α-cristobalite SiO2(101) with 4.9 single silanols per nm², band of the symmetric C-H stretch of CH3 bonded to C (one mode per cell) at the reacting site after the step O-MoCl4* + BEt3 → O-MoEtCl3* + BEt2Cl (earlier: MoCl5 binds at O-H and loses Cl as HCl), 1.6 nm² cell
functional: r²SCAN+rVV10
remark: not checked against measurements; the product may have lower forms
I_IR per cell (E ⊥ surface): 0.2 km/mol

bare rhodium (111) substrate, band of the antisymmetric C-H stretch of CH3 bonded to C (one mode per cell) at the reacting site before the step Et* + H* → C2H6 (earlier: C2H6 dissociates at a bond to H), 1.0 nm² cell
functional: r²SCAN+rVV10
remark: not checked against measurements
I_IR per cell (E ⊥ surface): 0.2 km/mol

Si(100)-(2×1), with one H on each dimer atom, band of the rock of CH3 bonded to C (mixed with the skeletal bend at C bonded to two C and O; 8 modes per cell) at the reacting site after the step Si-H* + Ir(acac)3 → Si-Ir(acac)2* + Hacac, 1.2 nm² cell
functional: r²SCAN+rVV10
remark: not checked against measurements; the product may have lower forms
I_IR per cell (E ⊥ surface): 11 km/mol

(0001) surface of β-Si3N4 bearing 6.0 NH2 and 6.0 NH per square nanometer, band of the symmetric Hf-N stretch of NH2 bonded to Hf (one mode per cell) at the reacting site after the step N-Hf(NH2)(NEtMe)2* + NH3 → N-Hf(NH2)2(NEtMe)* + HNEtMe (earlier: Hf(NEtMe)4 binds at N-H and loses NEtMe as HNEtMe, then NH3 replaces the grafted group's NEtMe with NH2, releasing HNEtMe), 1.5 nm² cell
functional: GGA-PBEsol
remark: not checked against measurements; the product may have lower forms; less sure, as it couples to atoms that were held
I_IR per cell (E ⊥ surface): 44 km/mol

hydroxylated monoclinic ZrO2(001), with 7.5 bridging OH per nm², band of the bend of OH bonded to two Zr (mixed with the antisymmetric Zr-O stretch of OH bonded to two Zr; the 3rd highest in wavenumber of 4 such; 4 modes per cell), 1.1 nm² cell
functional: HSE06-D3(BJ)
remark: not checked against measurements; less sure, as it couples to atoms that were held
I_IR per cell (E ⊥ surface): 140 km/mol

hydroxylated α-Al2O3(0001) surface with 15.3 bridging OH groups per nm², band of the Hf-O stretch of OH bonded to Hf (one mode per cell) at the reacting site after the step O-H* + O-Hf(OH)3* → (O)2Hf(OH)2* + H2O (earlier: HfCl4 binds at O-H and loses Cl as HCl, then H2O replaces the grafted group's Cl with OH, releasing HCl (three times)), 1.4 nm² cell
functional: rev-vdW-DF2
remark: not checked against measurements; the product may have lower forms
I_IR per cell (E ⊥ surface): 0.0 km/mol

amorphous HfO2 surface model (OH coverage = 6.7 nm⁻²), band of the Hf-O stretch of OH bonded to Hf (mixed with the bend of OH bonded to Hf; 2 modes per cell) at the reacting site before the step O-H* + HfCl4 → O-HfCl3* + HCl, 1.2 nm² cell
functional: GGA-PBEsol
remark: not checked against measurements; one small patch, and a learned potential made the glass
I_IR per cell (E ⊥ surface): 58 km/mol

bare molybdenum (110) substrate, band of the symmetric C-H stretch of CH3 bonded to three Mo (one mode per cell) at the reacting site after the step AlMe2(OiPr) → AlMe(OiPr)* + Me*, 1.1 nm² cell
functional: GGA-PBEsol
remark: not checked against measurements; the product may have lower forms
I_IR per cell (E ⊥ surface): 0.6 km/mol

bare Ru(0001), band of the antisymmetric deformation of CH3 bonded to Ru and Si (the lower in wavenumber of 2 such; 2 modes per cell) at the reacting site after the step SiHMe3 → SiMe3* + H*, 1.0 nm² cell
functional: GGA-PBEsol
remark: not checked against measurements; the product may have lower forms
I_IR per cell (E ⊥ surface): 0.1 km/mol

bare iridium (111) substrate, band of the symmetric C-H stretch of CH3 bonded to Ir (one mode per cell) at the reacting site before the step Me* + H* → CH4 (earlier: CH4 dissociates at a bond to H), 1.0 nm² cell
functional: GGA-PBEsol
remark: not checked against measurements
I_IR per cell (E ⊥ surface): 1.9 km/mol

amorphous InGaZnO4 surface model (OH coverage = 6.9 nm⁻²), band of the O-H stretch of weakly hydrogen-bonded OH bonded to Ga (one mode per cell) at the reacting site before the step O-SiH2(NHtBu)* + H2O → O-SiH2(OH)* + tBuNH2 (earlier: SiH2(NHtBu)2 binds at O-H and loses NHtBu as tBuNH2), 1.2 nm² cell
functional: r²SCAN+rVV10
remark: not checked against measurements; one small patch, and a learned potential made the glass
I_IR per cell (E ⊥ surface): 18 km/mol

clean Ge(100)-p(2×2) with buckled dimers, band of the rock of CH3 bonded to N (mixed with the antisymmetric N-C stretch of CH3 bonded to N; the 4th highest in wavenumber of 4 such; one mode per cell) at the reacting site after the step SiMe3(NMe2) → SiMe3* + NMe2*, 1.3 nm² cell
functional: GGA-PBEsol
remark: not checked against measurements; the product may have lower forms; rough, from few k-points
integrated IR absorption intensity per cell, summed over both in-plane polarisations: 8.5 km/mol

(NH2 + H)/AlN(10-10) at full coverage (one NH2 atop each surface Al, one H atop each surface N), band of the bend of NH bonded to three Al (the highest in wavenumber of 3 such; one mode per cell) at the reacting site after the step N-H* + N-Hf(NH2)3* → (N)2Hf(NH2)2* + NH3 (earlier: HfCl4 binds at N-H and loses Cl as HCl, then NH3 replaces the grafted group's Cl with NH2, releasing HCl (three times)), 0.9 nm² cell
functional: rev-vdW-DF2
remark: not checked against measurements; the product may have lower forms
I_IR per cell (E ⊥ surface): 0.0 km/mol

hydroxylated hexagonal La2O3(0001) with 10.0 × 10¹⁴ OH per cm², band of the bend of OH bonded to two La (the highest in wavenumber of 3 such; one mode per cell) at the reacting site before the step O-H* + HfCl4 → O-HfCl3* + HCl, 1.2 nm² cell
functional: r²SCAN+rVV10
remark: not checked against measurements; one of several forms of this termination
I_IR per cell (E ⊥ surface): 1.8 km/mol